compound & symmetry & case & theory & density of states within about 0.2 eV of the Fermi energy [states/eV per atom] & average v$_{F}$ [10⁵ m/s] & E$_{strained}$ − E$_{unstrained}$ [meV/atom] & avg. in-plane stress (+ = tension) [GPa] \\
\hline
intermetallic TiTaNbIr & F$\bar{4}$3m, No. 216 & biaxially strained by -1% in the (001) plane & HSE06 hybrid DFT & 0.628 & 4.255 & 4.521 & -4.292 \\